{"compound": "dhcp La", "method": "revPBE", "spin contribution to the La magnetic moment [Bohr magnetons]": 0.00}
{"compound": "C15 LaRu2", "space_group": "Fd-3m, cubic", "method": "MS2", "spin contribution to the La magnetic moment [Bohr magnetons]": 0.01, "spin contribution to the Ru magnetic moment [Bohr magnetons]": 0.14}
{"compound": "Ge3 La5", "space_group": "P63/mcm, hexagonal", "method": "r²SCAN+rVV10", "spin contribution to the La magnetic moment [Bohr magnetons]": 0.15}
{"compound": "La5 Si3", "space_group": "I4/mcm, tetragonal", "method": "DFT-r2SCAN", "spin contribution to the La magnetic moment [Bohr magnetons]": 0.35}